PBE run on Al2 In1 N4 Y1 (Cmmm) (remark: doubtful: the cell and its end members may not have kept one structure) finished: ΔE_mix vs. Cmmm YAl3N4 and Cmmm YIn3N4 = 197.3 meV/atom